First-principles data

PET-MAD-S 1.6+D3(BJ) (machine-learned potential) run on SnGeS2Se2 (Cm, #8) finished: V/N = 22.9 Å³/atom
GGA-PBE run on La6GaAs (P4/mmm), Ge substituting for As, 1 in 4 finished: N(E) within ~0.4 eV of E_F = 1.190 states/eV per atom
GGA-PBEsol run on Cd2PI(11-20) (P3m1, #156), 4.3 Å thick film finished: ionization potential (IP) = 5.70 eV
LDA run on LaNbN2Cl2 (R3m, #160) finished: theoretical band gap = 1.64 eV
LAK run on Ta3Nb3HgSn (R3, #146) (remark: doubtful: it includes the strain energy of another functional's geometry) finished: enthalpy of formation = 0.15 eV atom⁻¹
HSE06@PBE run on SiO2, (001) film, about 9 Å thick finished: electron affinity = 3.62 eV
vdW-DF-cx run on ZrAsBr (P3m1, #156), free-standing 2D crystal, 1-layer (remark: doubtful) finished: ionization potential (IP) = 6.15 eV
GGA-PBEsol run on Sn3Ge3N8 (Pm), neutral Ge vacancy (site 1 of 3), 28-atom cell finished: average outward relaxation of the first-neighbor shell around the defect = 0.033 Å, largest displacement of a host atom = 0.458 Å
PBE+D3(BJ) run on In2GaSe2S (Cm, #8), free-standing 2D crystal, number of layers: 2 finished: electron affinity = 4.66 eV
PBE0 run on ordered Hf0.75Zr0.25O2 (Pmm2, #25), Ta substituting for Hf (TaHf) (site 2 of 2), on 1 of 6 sublattice sites finished: theoretical max. energy gap near E_F = 4.137 eV, theoretical energy of the lowest unoccupied state relative to the highest occupied state = 1.989 eV, total spin moment m_s of the cell = 0.996 μ_B, maximum site-projected spin moment = 0.742 μ_B
GGA-PBE run on tetragonal strontium acetylide(110) (I4/mmm, #139), 11.6 Å thick film finished: ionization potential (IP) = 4.62 eV
GGA-PBE run on MnAu2Al(110) (Fm-3m, #225), 4.5 Å thick film finished: work function Φ = 4.54 eV
GGA-PBE run on rhombohedral tetraaluminium tricarbide, Hg substituting for Al (HgAl) (site 1 of 2), on 1 of 16 sublattice sites (remark: doubtful: it includes the strain energy of another functional's geometry) finished: energy of substitution = 5.52 eV
GGA-PBEsol run on MgCdZn2S4(11-20) (P3m1, #156), 5.9 Å thick film finished: surface energy σ = 0.50 J m-2
GGA-PBEsol run on ScInYGaN4 (P2/m), neutral Y vacancy, 32-atom cell finished: average outward relaxation of the first-neighbor shell around the defect = 0.104 Å, largest displacement of a host atom = 0.301 Å
PBE0 run on In9Al2GaTe3Se9 (P31m, #157) finished: theoretical band gap = 1.90 eV
r²SCAN run on SiC (R3m), (11-20) surface, 7.7 Å film finished: surface energy σ = 2.99 J m-2; vs observed: SiC (phase not stated): mean surface energy = 2.8 J/m² (ceramic)
HSEsol run on SnSi5(11-20) (P3m1, #156), slab thickness 5.9 Å, H-passivated finished: electron affinity = 3.21 eV
PET-OMAD-S (machine-learned potential) run on LaAu2 (P6/mmm, #191) (remark: doubtful: it relaxed to a cell whose proportions differ from the given one's by over 8%) finished: V/N = 22.9 Å³/atom
PET-OMAD-S (machine-learned potential) run on ordered Mo0.5W0.5Si2 (Cmmm, #65) finished: enthalpy of formation = -0.53 eV atom⁻¹
LDA run on WSiGe (Pmmn), (010) surface, 16.1 Å film (remark: doubtful: it includes the strain energy of another functional's geometry) finished: surface energy σ = 2.32 J m-2
GGA-PBE run on CoCu(10-10) (P6_3/mmc, #194), 4.3 Å thick film finished: surface energy σ = 1.72 J m-2
LDA run on Ni (nickel), (111)-oriented surface, 4.0 Å thick film finished: magnetic moment per atom = 0.75 μB per atom
EAM (force field) run on r-TiAl2(001), 18.1 Å thick film finished: surface energy σ = 1.09 J m-2
PBEsol+D3(BJ) run on InGaAlN3 (P3m1, #156), Pb substituting for Ga (PbGa), on 1 of 4 sublattice sites (remark: doubtful) finished: total spin moment m_s of the cell = 0.110 μ_B, maximum site-projected spin moment = 0.021 μ_B
GGA-PBEsol run on Ni2PtPd3Si3 (Amm2, #38) finished: enthalpy of formation = -0.63 eV atom⁻¹
rev-vdW-DF2 run on TaNbW2Se8 (Pmm2, #25) finished: N(E) within ~0.4 eV of E_F = 0.360 states/eV per atom
HSE06@PBE run on ZnO (zinc monoxide), (10-10)-oriented surface, 8.5 Å thick film finished: electron affinity = 4.71 eV; vs observed: electron affinity = 4.6 eV (single crystal, (10-10) face, sputtered and annealed, extrapolated to time zero after annealing, ARUPS)
PBE+D3 run on Hg2In(100) (I4/mmm, #139), 5.5 Å thick film finished: N(E) within ~0.2 eV of E_F = 0.644 states/eV per atom
vdW-DF2 run on WTeS (C2/m), sheet, 1 layer finished: ionization potential (IP) = 5.04 eV
GGA-PBE run on ordered In0.5Ga0.5N (P3m1, #156), Zn substituting for In (ZnIn), on 1 of 9 sublattice sites finished: energy of substitution = 0.87 eV
GGA-PBEsol run on Ag2S (disilver sulfide) (Cmcm, #63), (100)-oriented surface, 7.0 Å thick film finished: theoretical lowest direct band-gap energy E_dir = 1.202 eV; vs observed: bulk Ag2S (P21/c): band gap = 1.06 eV